First-principles data

At the BEEF-vdW on rev-vdW-DF2 geometries level, an ordered monolayer of the alcohol C8H18O (R-OH → RO* + H*, R = octyl, H* on a surface anion) on pristine (001) facet of monoclinic-phase HfO$_{2}$ (remark: this kind of calculation missed its lab check) shows a packing density with the lowest energy per molecule (out of 2.53 and 3.79) of 2.53 molecules/nm².